Relaxed structures from a DFT study of C on Si's site near the interface of SiO2 on Si3N4

They can include metastable forms and reference structures, such as a clean host or a free molecule. Learned potentials proposed many of the starting structures, and made any amorphous part.

A periodic cell (CH11N81O75Si96), relaxed in r2SCAN:
264
Lattice="11.3 0 0 0 11.3 0 0.0291 0.0511 25.4063" pbc="T T T"
O 6.272 10.136 0.135
N 1.831 6.658 0.231
Si 6.825 8.611 0.207
Si 3.19 9.773 0.322
O 8.896 5.959 0.38
N 10.649 7.91 0.384
O 10.389 10.58 0.385
Si 9.643 2.182 0.702
O 4.821 5.832 0.67
O 11.146 2.774 0.915
N 4.139 8.393 0.855
N 1.624 9.387 0.885
Si 6 4.773 1.017
Si 1.147 1.764 1.13
Si 3.281 3.67 1.141
N 3.776 11.158 1.116
N 8.327 3.085 1.253
Si 5.503 10.911 1.289
Si 9.97 6.64 1.368
N 4.944 3.456 1.545
N 6.241 1.052 1.574
O 2.499 2.384 1.787
Si 1.522 6.121 1.806
N 6.593 7.945 1.791
N 9.208 0.848 1.905
N 11.189 5.515 1.887
Si 10.524 11.056 1.968
Si 7.731 1.617 2.062
N 2.64 4.887 2.157
N 0.598 0.761 2.343
N 6.999 5.266 2.369
Si 5.022 8.434 2.384
Si 5.442 2.173 2.644
Si 1.287 9.199 2.58
Si 7.992 3.914 2.732
N 5.222 10.063 2.816
Si 7.351 6.893 2.914
N 9.109 7.077 2.871
N 10.932 9.683 2.895
Si 3.759 11.009 2.907
N 1.488 7.519 2.969
H 10.257 8.929 2.952
N 6.988 2.609 3.343
Si 10.959 4.622 3.365
H 3.563 6.954 3.458
N 2.382 10.161 3.53
N 4.3 1.253 3.624
N 0.842 3.428 3.703
N 9.455 3.873 3.663
Si 2.373 4.218 3.725
N 4.388 7.489 3.674
Si 0.661 1.703 3.875
H 9.652 1.803 4.064
N 10.419 1.338 4.517
Si 9.637 6.707 4.512
N 6.803 7.354 4.549
N 2.425 5.651 4.609
N 11.15 5.999 4.56
Si 1.343 6.898 4.63
N 1.937 1.147 4.915
N 3.424 3.516 4.897
Si 3.511 1.861 5.082
N 8.427 5.542 5.098
Si 5.224 7.192 5.141
Si 1.871 10.718 5.102
H 7.336 2.495 5.189
Si 9.018 3.999 5.4
N 0.304 10.416 5.672
Si 10.252 0.309 5.803
N 9.246 7.769 5.827
N 8.023 2.711 5.921
Si 3.28 4.97 5.874
Si 7.766 6.831 5.901
N 4.837 5.65 5.99
N 1.857 7.669 6.136
N 3.052 10.139 6.237
H 10.906 4.894 6.292
N 8.896 10.67 6.274
H 5.53 10.675 6.396
N 5.053 8.267 6.531
N 10.189 4.239 6.586
N 4.158 1.539 6.667
Si 3.34 8.51 6.759
Si 9.278 9.068 6.886
Si 4.264 11.132 6.959
N 10.714 0.837 7.336
N 2.249 5.144 7.299
Si 5.76 5.261 7.409
N 6.977 6.541 7.375
Si 0.345 10.631 7.381
Si 7.454 2.482 7.525
N 6.046 3.538 7.633
Si 1.806 6.773 7.682
N 7.683 9.145 7.746
Si 6.309 8.126 7.842
Si 7.965 10.882 7.753
N 6.785 0.862 7.907
N 10.75 9.272 7.941
N 1.622 0.198 8.147
Si 4.661 2.546 8.076
Si 10.246 3.779 8.197
N 0.58 3.145 8.251
N 3.139 7.671 8.282
Si 0.525 1.485 8.418
N 8.915 2.705 8.477
Si 1.95 4.058 8.594
N 4.209 10.843 8.687
N 4.87 5.54 8.828
N 3.254 3.083 8.87
N 0.573 6.939 8.905
Si 5.654 0.369 9.231
N 8.867 11.16 9.189
Si 0.237 8.589 9.287
Si 4.267 7.016 9.423
Si 2.59 10.957 9.433
N 10.211 4.849 9.544
N 5.591 8.147 9.454
Si 9.395 1.462 9.578
H 5.251 4.987 9.588
N 5.089 1.86 9.701
N 1.694 9.531 9.863
N 11.079 1.273 9.979
N 1.704 4.832 10.13
H 9.35 4.838 10.072
Si 0.234 5.73 10.174
N 6.458 10.646 10.295
Si 3.556 2.294 10.41
N 2.407 0.986 10.669
Si 8.043 11.181 10.68
Si 5.856 9.136 10.842
N 10.894 8.675 10.877
N 8.431 1.584 10.976
N 3.845 6.498 11.024
H 8.78 7.043 11.031
Si 2.911 5.019 11.333
Si 0.639 0.862 11.384
Si 1.162 9.206 11.461
N 3.656 3.476 11.704
N 11.155 6.24 11.818
Si 9.961 7.532 11.756
O 7.037 8.745 11.928
N 4.461 9.178 11.918
N 8.698 10.763 12.237
Si 3.753 7.641 12.316
N 0.938 10.669 12.279
N 2.021 8.006 12.399
Si 9.07 1.181 12.492
N 10.776 1.596 12.613
O 2.211 5.401 12.765
O 5.587 4.74 12.946
Si 1.135 6.603 12.928
Si 7.435 9.939 13.01
N 6.087 11.068 13.038
Si 4.503 3.536 13.258
N 9.612 8.155 13.314
Si 4.614 10.248 13.328
H 10.184 8.972 13.509
O 3.26 11.121 13.525
O 5.382 2.24 13.603
O 8.023 1.662 13.663
N 4.655 7.066 13.755
Si 1.7 10.735 13.802
Si 6.001 5.965 13.922
O 7.456 6.749 13.902
Si 6.499 1.154 13.961
Si 0.088 1.863 14.168
O 1.117 3.097 14.277
O 0.835 6.867 14.517
Si 8.421 7.938 14.528
O 0.938 0.563 14.632
O 3.564 3.738 14.611
O 1.514 9.413 14.683
N 7.579 9.443 14.662
N 4.86 9.567 14.925
O 10.2 2.046 15.23
Si 4.526 7.935 15.25
O 6.179 5.173 15.339
O 6.407 0.543 15.479
Si 2.231 3.291 15.456
Si 1.533 8.006 15.464
Si 6.307 10.204 15.665
O 3.058 7.623 15.833
O 9.147 7.746 15.959
O 2.442 1.869 16.268
O 5.656 7.433 16.332
O 1.556 4.365 16.519
Si 6.335 5.994 16.724
Si 10.245 1.941 16.836
O 10.546 5.807 16.904
O 0.838 8.229 16.899
O 0.12 0.955 17.314
O 8.793 1.476 17.304
O 7.835 6.107 17.336
Si 9.319 6.793 17.256
O 6.226 10.011 17.291
Si 1.726 0.888 17.401
O 10.558 3.361 17.491
Si 0.224 4.641 17.455
O 2.005 10.565 17.492
O 5.448 5.189 17.769
Si 1.252 9.244 18.113
O 4.673 2.822 18.387
O 7.266 3.31 18.514
Si 7.984 1.865 18.638
Si 5.789 3.947 18.73
O 9.661 7.524 18.676
Si 5.895 10.809 18.679
O 4.423 0.176 18.767
O 6.871 0.757 18.841
O 2.29 1.562 18.768
O 11.128 9.691 18.754
O 0.59 4.959 18.981
Si 3.857 1.65 19.159
O 2.145 8.406 19.207
Si 10.018 8.838 19.576
O 8.612 9.585 19.844
O 8.989 1.773 19.893
O 6.101 9.909 20.02
O 5.755 4.617 20.193
O 3.822 6.509 20.248
Si 2.519 7.461 20.497
Si 0.81 4.934 20.582
O 3.981 2.086 20.707
O 1.928 3.793 20.834
O 1.306 6.454 20.891
Si 7.445 9.893 20.942
Si 4.842 5.577 21.121
O 10.679 8.699 21.071
Si 9.129 1.037 21.325
O 10.379 11.323 21.38
O 10.789 4.505 21.456
O 7.823 0.06 21.603
Si 3.208 3.19 21.606
O 2.895 8.438 21.754
O 5.77 6.56 21.979
O 4.088 4.479 22.053
O 7.282 8.741 22.081
Si 10.92 9.976 22.078
O 9.467 2.266 22.326
O 1.195 10.34 22.286
Si 10.338 3.585 22.738
O 2.787 2.315 22.882
Si 6.784 7.408 22.89
Si 2.218 9.28 22.947
O 8.048 6.463 23.284
O 0.394 3.169 23.518
O 10.138 9.63 23.457
O 1.625 5.614 23.601
O 9.357 4.331 23.798
O 1.182 8.359 23.794
O 3.511 6.702 24.041
Si 1.822 2.695 24.088
O 3.247 9.86 24.075
C 2.291 6.227 24.376
N 6.027 7.767 24.393
Si 8.29 5.35 24.451
H 9.522 1.715 24.753
O 1.548 1.381 25.021
O 2.724 3.727 25.031
O 6.865 4.742 24.995
Si 9.886 9.313 25.023
Si 4.617 7.202 25.171
O 8.371 8.867 25.192
Si 0.995 8.157 25.376

A periodic cell (CH11N81O75Si96), relaxed in r2SCAN:
264
Lattice="11.3 0 0 0 11.3 0 0.0291 0.0511 25.4063" pbc="T T T"
O 8.469 8.883 0.092
O 6.325 10.141 0.143
N 1.743 6.289 0.271
Si 6.906 8.622 0.275
Si 3.226 9.678 0.291
O 10.584 10.587 0.308
O 9.005 5.877 0.368
N 10.742 7.818 0.397
Si 9.627 2.241 0.662
O 4.941 5.9 0.693
N 4.235 8.372 0.825
N 1.7 9.121 0.842
O 11.077 2.944 0.934
Si 6.114 4.844 1.011
Si 1.142 2.009 1.059
N 3.747 11.126 1.068
N 8.297 3.085 1.253
Si 3.465 3.921 1.323
Si 5.492 10.903 1.259
Si 10.007 6.606 1.401
N 6.241 1.049 1.561
O 2.549 2.603 1.583
N 5.068 3.524 1.606
N 9.253 0.851 1.796
N 6.637 7.97 1.86
Si 10.626 11.121 1.871
Si 7.755 1.587 2.034
N 11.213 5.496 1.994
Si 1.525 6.127 1.993
N 0.684 0.881 2.221
N 2.727 4.993 2.382
N 7.089 5.283 2.393
Si 5.04 8.428 2.375
Si 1.304 9.156 2.538
Si 5.487 2.169 2.652
Si 8.017 3.89 2.757
N 10.986 9.75 2.825
N 5.205 10.077 2.802
N 9.153 7.085 2.897
H 10.265 9.039 2.908
Si 3.742 11.016 2.856
Si 7.39 6.914 2.954
N 1.478 7.522 3.077
N 7.038 2.557 3.362
Si 10.971 4.597 3.443
H 3.609 6.924 3.479
N 2.369 10.166 3.479
N 4.271 1.293 3.58
N 0.88 3.412 3.732
N 9.476 3.831 3.704
N 4.405 7.5 3.699
Si 0.706 1.68 3.836
Si 2.376 4.238 3.882
H 9.711 1.827 4.067
N 10.457 1.26 4.438
Si 9.653 6.699 4.535
N 11.158 5.974 4.635
N 6.828 7.356 4.592
Si 1.333 6.903 4.742
N 2.409 5.659 4.763
N 1.958 1.119 4.9
N 3.429 3.513 5.01
Si 3.525 1.847 5.092
N 8.437 5.528 5.112
Si 1.89 10.687 5.076
H 7.383 2.437 5.192
Si 5.242 7.199 5.164
Si 9.018 3.985 5.431
N 0.324 10.382 5.656
Si 10.276 0.281 5.771
N 8.048 2.676 5.937
Si 7.787 6.816 5.931
N 9.27 7.75 5.856
Si 3.31 4.977 5.985
N 4.869 5.652 6.031
N 1.838 7.692 6.223
N 3.075 10.119 6.216
H 10.859 4.939 6.339
N 8.915 10.655 6.27
H 5.556 10.654 6.396
N 10.179 4.242 6.622
N 5.066 8.258 6.568
N 4.18 1.511 6.669
Si 3.353 8.506 6.8
Si 9.294 9.059 6.898
Si 4.286 11.107 6.952
N 10.74 0.831 7.297
N 2.275 5.158 7.389
Si 5.796 5.25 7.442
N 7.01 6.529 7.412
Si 0.364 10.617 7.364
Si 7.465 2.46 7.537
N 6.063 3.52 7.645
Si 1.818 6.782 7.754
N 7.7 9.137 7.755
Si 7.983 10.874 7.752
N 6.796 0.844 7.91
Si 6.332 8.113 7.866
N 10.762 9.27 7.949
N 1.635 0.186 8.139
Si 4.672 2.528 8.08
Si 10.252 3.767 8.226
N 0.587 3.135 8.266
N 3.163 7.674 8.33
Si 0.531 1.47 8.403
N 8.924 2.688 8.492
Si 1.952 4.043 8.639
N 4.218 10.82 8.683
N 3.265 3.07 8.877
N 4.903 5.523 8.858
N 0.576 6.94 8.955
Si 5.663 0.349 9.231
N 8.878 11.153 9.192
Si 0.234 8.597 9.309
Si 4.295 6.998 9.449
Si 2.598 10.948 9.431
N 5.617 8.127 9.476
Si 9.401 1.452 9.594
N 10.216 4.832 9.572
H 5.267 4.961 9.62
N 5.098 1.839 9.703
N 1.692 9.533 9.873
N 11.087 1.253 9.967
H 9.339 4.862 10.072
N 1.694 4.805 10.174
Si 0.232 5.719 10.208
N 6.467 10.632 10.299
Si 3.572 2.281 10.417
N 2.417 0.978 10.665
Si 8.051 11.166 10.683
N 10.894 8.683 10.898
Si 5.861 9.127 10.853
N 8.435 1.569 10.989
N 3.851 6.482 11.04
H 8.783 7.05 11.046
Si 0.65 0.852 11.374
Si 2.915 5.007 11.358
Si 1.169 9.205 11.473
N 3.675 3.468 11.709
N 11.149 6.24 11.841
Si 9.962 7.539 11.776
O 7.034 8.735 11.943
N 4.456 9.173 11.915
N 8.701 10.745 12.241
Si 3.755 7.632 12.322
N 0.949 10.672 12.282
N 2.025 7.998 12.4
Si 9.081 1.16 12.501
N 10.784 1.589 12.598
O 2.216 5.399 12.786
O 5.619 4.746 12.922
Si 1.137 6.601 12.938
Si 7.429 9.935 13.015
N 6.083 11.064 13.038
Si 4.543 3.541 13.25
N 9.613 8.165 13.332
Si 4.604 10.248 13.32
H 10.186 8.98 13.527
O 3.264 11.146 13.525
O 5.423 2.248 13.595
O 8.049 1.622 13.694
N 4.652 7.049 13.756
Si 1.704 10.752 13.806
Si 6.015 5.966 13.913
O 7.461 6.76 13.898
Si 6.509 1.141 13.969
Si 0.126 1.889 14.133
O 1.228 3.062 14.16
O 0.822 6.876 14.517
Si 8.413 7.95 14.536
O 0.909 0.56 14.638
O 3.619 3.757 14.612
O 1.541 9.418 14.67
N 7.559 9.446 14.667
N 4.835 9.544 14.903
O 10.281 2.22 15.203
O 6.207 5.161 15.319
Si 4.51 7.913 15.251
Si 2.261 3.296 15.403
O 6.377 0.531 15.484
Si 1.526 8.016 15.456
Si 6.266 10.191 15.653
O 3.042 7.609 15.838
O 9.119 7.779 15.976
O 2.445 1.888 16.244
O 5.632 7.397 16.333
O 1.521 4.369 16.423
Si 6.336 5.965 16.715
Si 10.253 2.014 16.801
O 10.51 5.808 16.836
O 0.8 8.264 16.868
O 8.757 1.565 17.14
Si 9.306 6.803 17.25
O 0.1 0.987 17.267
O 7.829 6.107 17.342
O 6.111 9.969 17.264
Si 1.708 0.919 17.376
Si 0.223 4.677 17.392
O 1.986 10.597 17.468
O 10.583 3.384 17.559
O 5.475 5.109 17.738
Si 1.231 9.272 18.082
Si 7.99 1.789 18.537
O 4.694 2.811 18.485
O 7.298 3.254 18.605
Si 5.829 10.784 18.649
O 6.848 0.705 18.693
O 2.264 1.598 18.744
O 9.678 7.525 18.667
O 11.116 9.721 18.74
O 4.381 0.184 18.844
Si 5.83 3.931 18.774
O 0.654 5.103 18.876
O 2.134 8.408 19.135
Si 3.813 1.662 19.211
Si 9.999 8.865 19.551
O 9.09 1.483 19.677
O 8.585 9.611 19.77
O 6.057 9.849 19.959
O 5.809 4.693 20.188
O 3.875 6.601 20.19
Si 2.543 7.509 20.445
Si 0.756 5.032 20.482
O 3.848 2.118 20.765
O 1.837 3.873 20.803
O 1.329 6.5 20.891
Si 7.403 9.872 20.869
Si 4.894 5.69 21.089
O 10.617 8.755 21.059
Si 9.008 1.002 21.221
O 10.65 4.621 21.253
O 7.689 0.068 21.484
O 10.268 0.075 21.624
Si 3.158 3.342 21.566
O 2.897 8.536 21.643
O 5.873 6.611 21.948
O 9.002 2.438 21.985
O 4.061 4.61 21.961
O 7.336 8.769 22.047
Si 10.857 9.957 22.155
Si 10.043 3.609 22.405
O 1.128 10.25 22.406
O 0.026 2.779 22.936
Si 6.865 7.45 22.897
O 2.718 2.688 22.963
Si 2.216 9.157 22.954
O 8.161 6.518 23.256
O 10.099 9.464 23.501
Si 1.37 2.94 23.746
O 9.346 4.338 23.673
O 1.222 8.109 23.715
O 3.639 6.896 23.907
O 1.225 4.695 24.105
O 3.198 9.841 24.06
Si 8.347 5.386 24.407
N 6.212 7.77 24.437
H 9.567 1.812 24.691
O 1.431 1.813 24.895
O 6.937 4.774 24.97
C 2.045 5.24 24.95
Si 4.668 7.201 25.027
Si 9.996 9.267 25.095
O 3.047 4.446 25.207
Si 1.079 7.892 25.284

A periodic cell (CH11N81O75Si96, charge +1, net moment 1 μB), relaxed in r2SCAN:
264
Lattice="11.3 0 0 0 11.3 0 0.0291 0.0511 25.4063" pbc="T T T"
O 8.482 8.883 0.119
O 6.331 10.13 0.146
N 1.755 6.283 0.261
Si 6.92 8.617 0.278
Si 3.228 9.672 0.287
O 10.596 10.579 0.302
O 9 5.872 0.379
N 10.748 7.812 0.397
Si 9.639 2.224 0.643
O 4.944 5.899 0.704
N 4.243 8.368 0.833
N 1.706 9.11 0.842
O 11.077 2.94 0.937
Si 6.111 4.833 1.002
Si 1.142 2.002 1.056
N 3.748 11.116 1.072
N 8.299 3.061 1.221
Si 3.467 3.91 1.316
Si 5.489 10.89 1.255
Si 10.019 6.597 1.393
N 6.235 1.037 1.55
O 2.547 2.596 1.587
N 5.07 3.514 1.603
N 9.261 0.841 1.804
N 6.65 7.966 1.874
Si 10.637 11.107 1.859
Si 7.752 1.567 2.007
N 11.228 5.5 1.989
Si 1.545 6.129 1.984
N 0.678 0.881 2.227
N 2.738 4.988 2.378
N 7.095 5.263 2.388
Si 5.048 8.421 2.381
Si 1.313 9.152 2.535
Si 5.489 2.159 2.645
Si 8.021 3.865 2.714
N 10.992 9.743 2.827
N 5.21 10.069 2.807
Si 7.404 6.89 2.937
N 9.161 7.051 2.919
H 10.272 9.03 2.892
Si 3.746 11.01 2.857
N 1.496 7.519 3.073
N 7.052 2.542 3.343
Si 10.98 4.607 3.431
H 3.666 6.872 3.476
N 2.372 10.164 3.48
N 4.276 1.287 3.582
N 0.881 3.421 3.736
N 9.466 3.86 3.679
N 4.437 7.48 3.71
Si 0.705 1.687 3.836
H 9.68 1.588 3.89
Si 2.386 4.238 3.877
N 10.456 1.295 4.46
N 11.181 5.976 4.642
Si 9.689 6.719 4.555
N 6.868 7.233 4.611
Si 1.361 6.908 4.734
N 2.432 5.66 4.758
N 1.953 1.123 4.901
N 3.43 3.509 5.01
Si 3.526 1.843 5.091
Si 1.891 10.688 5.074
H 7.368 2.393 5.184
Si 5.257 7.154 5.178
N 8.532 5.506 5.255
Si 9.034 3.889 5.386
N 0.328 10.378 5.66
Si 10.28 0.28 5.769
N 8.03 2.642 5.93
N 9.28 7.765 5.868
Si 3.313 4.967 5.988
Si 7.821 6.817 5.995
N 4.875 5.635 6.05
N 1.852 7.699 6.212
N 3.084 10.125 6.213
H 10.92 4.857 6.268
N 8.915 10.662 6.272
H 5.559 10.647 6.414
N 10.213 4.192 6.58
N 5.089 8.246 6.554
N 4.183 1.512 6.668
Si 3.368 8.511 6.786
Si 9.307 9.079 6.915
Si 4.287 11.112 6.96
N 10.747 0.844 7.285
N 2.268 5.165 7.382
N 7.013 6.529 7.447
Si 0.373 10.627 7.365
Si 7.45 2.455 7.541
Si 5.795 5.245 7.469
N 6.059 3.519 7.649
Si 1.825 6.796 7.747
N 7.708 9.142 7.761
Si 7.981 10.883 7.759
N 6.791 0.847 7.915
Si 6.338 8.121 7.887
N 10.766 9.287 7.954
N 1.637 0.203 8.14
Si 4.66 2.528 8.083
N 0.56 3.162 8.245
Si 10.229 3.788 8.237
N 3.179 7.68 8.316
Si 0.526 1.481 8.397
N 8.914 2.706 8.484
Si 1.948 4.062 8.639
N 4.214 10.826 8.688
N 3.244 3.067 8.87
N 4.896 5.522 8.875
N 0.585 6.956 8.946
Si 5.656 0.355 9.241
N 8.882 11.171 9.193
Si 0.239 8.611 9.314
Si 2.595 10.96 9.439
N 10.194 4.883 9.542
Si 4.293 7.006 9.459
N 5.615 8.135 9.483
Si 9.396 1.471 9.6
H 5.253 4.964 9.644
N 5.086 1.848 9.702
N 1.693 9.543 9.871
N 11.09 1.291 9.961
H 9.322 4.912 10.052
N 1.677 4.809 10.17
Si 0.228 5.745 10.203
N 6.47 10.638 10.294
Si 3.561 2.292 10.424
N 2.409 0.99 10.666
Si 8.05 11.178 10.69
N 10.892 8.695 10.895
Si 5.859 9.138 10.865
N 8.432 1.585 10.989
N 3.833 6.493 11.04
H 8.777 7.069 11.036
Si 0.643 0.869 11.382
Si 2.903 5.016 11.363
Si 1.166 9.217 11.477
N 3.665 3.48 11.706
N 11.14 6.254 11.831
Si 9.951 7.556 11.775
O 7.036 8.748 11.944
N 4.451 9.183 11.915
N 8.699 10.761 12.242
Si 3.748 7.643 12.328
N 0.943 10.685 12.278
N 2.016 8.007 12.397
Si 9.075 1.177 12.507
N 10.78 1.607 12.595
O 2.198 5.406 12.783
O 5.607 4.757 12.917
Si 1.125 6.613 12.94
Si 7.428 9.947 13.023
N 6.08 11.074 13.034
Si 4.536 3.552 13.255
N 9.603 8.176 13.329
Si 4.6 10.258 13.325
H 10.188 8.981 13.538
O 3.258 11.153 13.52
O 5.413 2.255 13.585
O 8.039 1.638 13.691
N 4.643 7.058 13.754
Si 1.699 10.762 13.808
Si 6.008 5.975 13.913
O 7.452 6.772 13.893
Si 6.5 1.151 13.971
Si 0.119 1.903 14.137
O 1.221 3.074 14.162
O 0.809 6.888 14.515
Si 8.405 7.956 14.538
O 0.9 0.569 14.633
O 3.61 3.767 14.61
O 1.531 9.425 14.663
N 7.556 9.456 14.67
N 4.831 9.552 14.904
O 10.269 2.223 15.201
O 6.199 5.168 15.316
Si 4.503 7.921 15.253
Si 2.255 3.303 15.408
O 6.369 0.539 15.482
Si 1.516 8.026 15.458
Si 6.261 10.199 15.659
O 3.032 7.618 15.833
O 9.118 7.782 15.972
O 2.441 1.893 16.241
O 5.626 7.402 16.33
O 1.516 4.375 16.428
Si 6.331 5.97 16.715
Si 10.245 2.017 16.802
O 10.509 5.815 16.838
O 0.792 8.274 16.868
O 8.752 1.562 17.144
Si 9.303 6.807 17.249
O 0.097 0.993 17.262
O 7.824 6.113 17.337
O 6.106 9.975 17.267
Si 1.704 0.926 17.377
Si 0.216 4.68 17.395
O 1.982 10.603 17.468
O 10.574 3.389 17.556
O 5.471 5.113 17.738
Si 1.226 9.281 18.083
Si 7.984 1.791 18.539
O 4.69 2.814 18.484
O 7.295 3.257 18.603
O 6.842 0.707 18.702
O 2.26 1.605 18.744
O 9.673 7.532 18.666
O 11.112 9.73 18.743
Si 5.822 10.787 18.655
O 4.374 0.186 18.847
Si 5.827 3.934 18.771
O 0.645 5.102 18.882
O 2.127 8.413 19.136
Si 3.809 1.665 19.21
Si 9.994 8.87 19.548
O 9.082 1.488 19.683
O 8.582 9.615 19.777
O 6.051 9.848 19.962
O 5.806 4.694 20.188
O 3.876 6.608 20.192
Si 2.539 7.512 20.441
Si 0.751 5.034 20.487
O 3.845 2.122 20.765
O 1.827 3.871 20.817
O 1.33 6.5 20.894
Si 7.396 9.873 20.87
Si 4.89 5.689 21.086
O 10.617 8.758 21.057
Si 8.996 1.004 21.224
O 10.647 4.624 21.265
O 7.68 0.067 21.492
O 10.257 0.081 21.635
Si 3.155 3.343 21.566
O 2.894 8.539 21.644
O 8.99 2.439 21.994
O 4.052 4.615 21.963
O 5.865 6.602 21.966
O 7.331 8.767 22.051
Si 10.849 9.961 22.149
Si 10.039 3.604 22.405
O 1.118 10.258 22.416
O 11.317 2.763 22.937
Si 6.87 7.444 22.893
Si 2.211 9.167 22.947
O 2.721 2.685 22.967
O 8.167 6.514 23.259
O 10.093 9.454 23.498
Si 1.366 2.917 23.737
O 9.354 4.328 23.689
O 1.227 8.108 23.712
O 3.65 6.906 23.917
O 1.213 4.675 24.121
O 3.199 9.837 24.061
Si 8.351 5.379 24.405
N 6.228 7.759 24.446
H 9.592 1.771 24.683
O 1.428 1.798 24.896
O 6.938 4.771 24.97
C 2.036 5.219 24.953
Si 4.686 7.201 25.038
Si 10.002 9.26 25.087
O 3.051 4.438 25.203
Si 1.084 7.886 25.276
